DFT results

Crystal, System, Method, Remark, log10 of the reactive sticking probability at 250 °C
clean W(110) surface, "reaction nPrCOOH → C4H7O* + O* + H* (in which further bonds part too; nPrCOOH = butanoic acid), 1.13 nm² supercell, gas pressure 10 Pa", transition-state theory on rev-vdW-DF2//r2SCAN+rVV10, this method missed its lab check on sticking probabilities; with estimated vibrations, 0.0
"TiN(111), with a full layer of O in the places of the next N, and H on one O in three, carrying the product of O-H* + MoCl5 → O-MoCl4* + HCl", "reaction MoCl4* + H2 → MoHCl3* + HCl, 0.93 nm² cell, gas at 10 Pa", transition-state theory on r2SCAN+rVV10, "not checked against measurements; a higher saddle may lie on the way; an unconfirmed saddle; from a constrained structure, not a true saddle; the precursor's own reaction is doubtful", -11.1